First-principles data

CdZn3O4 (Pmn21), F on O's site, site 2a at 0 0.8 0.13, in the growth that favours it most | r2SCAN with HSE06 band edges (remark: further charges may be stable) | midgap formation energy -0.57 eV
RhGeTe3 (R-3), point defect H_i, defect formation energy minimized over growth conditions | r2SCAN+rVV10 with HSE06 band edges | midgap formation energy 1.65 eV